Simulation summary

1. Zn (0001) contact to ML GaS: r2SCAN+rVV10 unrelaxed work of separation 0.309 J/m², spacing 3.385 Å, work function of the contact 4.312 eV, change of vacuum level on adding the sheet -0.121 eV
2. WSi2 (110) contact to ML GaS: r2SCAN+rVV10 unrelaxed work of separation 0.617 J/m², spacing 2.819 Å, work function of the contact 4.341 eV, change of vacuum level on adding the sheet -0.166 eV
3. monolayer TiS3 on Td-MoTe2: r2SCAN+rVV10 unrelaxed work of separation 0.327 J/m², spacing 3.259 Å, work function of the contact 4.589 eV, change of vacuum level on adding the sheet 0.448 eV
4. Pb (100) contact to ML SnO: r2SCAN+rVV10 unrelaxed work of separation 0.288 J/m², spacing 3.418 Å, work function of the contact 4.010 eV, change of vacuum level on adding the sheet -0.146 eV
5. Ag (110) contact to ML HfSe2: r2SCAN+rVV10 unrelaxed work of separation 0.792 J/m², spacing 2.42 Å, work function of the contact 4.168 eV, change of vacuum level on adding the sheet 0.675 eV
6. monolayer MoSi2N4 on Pd(111): r2SCAN+rVV10 unrelaxed work of separation 0.638 J/m², spacing 2.753 Å, work function of the contact 5.304 eV, change of vacuum level on adding the sheet -1.098 eV
7. AuIn2 (111) contact to ML antimonene: r2SCAN+rVV10 unrelaxed work of separation 0.537 J/m², spacing 2.666 Å, work function of the contact 4.226 eV, change of vacuum level on adding the sheet -0.040 eV
8. V (110) contact to ML InSe: r2SCAN+rVV10 (remark: the sheet didn't stay whole) unrelaxed work of separation 4.476 J/m², spacing 1.90 Å, work function of the contact 4.973 eV, change of vacuum level on adding the sheet 0.088 eV